DFT results

We ran RPBE on a single Ti adatom on clean NiSi(010) (Pnma setting with b as the shortest axis) (remark: the same calculation in r2SCAN+rVV10 missed its lab check on barriers; the adatom is metastable, as it's lower once it enters or rearranges the surface; it may sink or react before it hops; probably depends on the cell's size; the thin slab distorts; the surface is metastable, as it has a lower form) and found that its activation energy for adatom hopping in the second easiest direction is 2.123 eV.
When Ge3N4 in P6_3/m (β-Si3N4 structure, uniaxial tensile stress along [0001]) is calculated with r2SCAN, the lateral strain ε_lat normal to the plane containing the load axis and [2-1-10] at 15% longitudinal tensile strain is -3.2 %, the lateral strain ε_lat normal to the plane containing the load axis and [2-1-10] at 17.5% longitudinal tensile strain is -3.8 %, the lateral strain ε_lat normal to the plane containing the load axis and [2-1-10] at 20% longitudinal tensile strain is -4.7 %, the lateral strain ε_lat normal to the plane containing the load axis and [2-1-10] at 22.5% longitudinal tensile strain is -5.6 % and the lateral strain ε_lat normal to the plane containing the load axis and [2-1-10] at 25% longitudinal tensile strain is -6.6 %.
When ZnEt2 adsorbed on bare WC(0001), ending in W (coverage 1.14 per nm², intact) is calculated with r2SCAN+rVV10 (remark: this method missed its lab check; at best metastable, as a reacted form is lower in r2SCAN+rVV10), the Ead (negative values indicate attraction to the surface) is -1.92 eV.
We ran rev-vdW-DF2 on substitutional Ir on one Si site 1.4 Å below the Si-terminated NiSi2(111) surface and found that its vertical offset of Ir above the highest atoms of the clean substrate is -1.52 Å, its Δr(Ir) relative to the lattice site is 0.08 Å, its d_min(Ir–Si) is 2.50 Å, its d_min(Ir–Ni) is 2.56 Å, its Bader charge on Ir is -0.99 e and its maximum displacement of the host atoms is 0.31 Å.